formula  symmetry  system  method  remark  substitution energy [eV]
KZnSb  P6̄m2, hexagonal  Zn-site Al, 1/8 substitution  r2SCAN+D3(BJ)  -  0.87
ZrPt₅Sb  P4/mmm, tetragonal  Zr-site Ta, 1/4 substitution  mBEEF  doubtful: it includes the strain energy of another functional's geometry  1.73
BaSi₂  P6/mmm, hexagonal  Si-site Au, 1/24 substitution  PET-OMAD-S (machine-learned potential)  -  -1.43
Ni₃Al₂  Fdd2, orthorhombic  Ni-site Pd (site 1 of 2), 1/18 substitution  SevenNet-0 (machine-learned potential)  -  -0.32
In₆GaP₄As₃  Cm, monoclinic  As-site Sn (next to 4 In), 1/9 substitution  PET-OMAD-S (machine-learned potential)  -  1.40
CdGeP₂ chalcopyrite  -  P-site Cl, 1/16 substitution  MACE-MPA-0 (machine-learned potential)  -  -0.27
2H-CuAlO₂  -  Cu-site Pb, 1/8 substitution  r²SCAN  -  1.59
Ga3AlAs2Sb2  Pm  In substituting for Ga (site 3 of 3), 1 in 12  HSE  doubtful: it includes the strain energy of another functional's geometry  0.45